formula  space group  case  method  calculated smallest direct gap [eV]  observed
KMgBiI6  #149  +1.5% equibiaxial strain in (0001), other strain components zero  r2SCANh  3.748  -
Cd3SnS3Te  #38  constrained to the Pb3SnS3Te lattice  hybrid DFT (HSE06)  1.218  -
Cd3Be5S4Se4  #156  at p = 8 GPa  TASK  1.695  -
Cs2NaInBr6  Fm-3m  -  BEEF-vdW  1.765  -
CaIrO3-type magnesium metasilicate  -  -  DD-RSH-CAM  9.044  MgSiO3 (enstatite, Pbca): band gap = 8.8 eV (300 K, normal-incidence specular reflectance)
BaTeCl  #12  -  r2SCAN+rVV10  1.898  -
AgCuInGaSe4  #82  (100)-plane biaxial strain: +2%  r2SCAN0  1.887  -
CdSnCl6  #149  -  mTASK  3.157  -